- amorphous SiO₂ slab bearing 4.1 OH per square nanometer of surface, band of the Si-O stretch of OH bonded to Si (mixed with the Si-O stretch of O bonded to Hf and Si; 2 modes per cell) at the reacting site after the step O-H* + O-Hf(C5H5)(NMe2)2* → (O)2Hf(C5H5)(NMe2)* + HNMe2 (earlier: HfCp(NMe2)3 binds at O-H and loses NMe2 as HNMe2), cell area 1.5 nm²: r²SCAN+rVV10 (remark: such values missed their lab check in r2SCAN+rVV10; one small patch, and a learned potential made the glass; the product may have lower forms) ω_harm (lowest mode of the band) 965 1/cm, harmonic frequency ω of the band's highest-frequency mode 987 1/cm
- (2×2)-O/Ru(0001), 0.25 ML in hcp hollow sites, band of the antisymmetric Ru-C stretch of CH bonded to two C and Ru (mixed with the skeletal bend at CH bonded to two C and Ru; 2 modes per cell) at the reacting site after the step RuCp2 → Ru(C5H5)* + C5H5*, cell area 1.0 nm²: r²SCAN+rVV10 (remark: such values missed their lab check in r2SCAN+rVV10; the product may have lower forms) ω_harm (lowest mode of the band) 381 1/cm, harmonic frequency ω of the band's highest-frequency mode 387 1/cm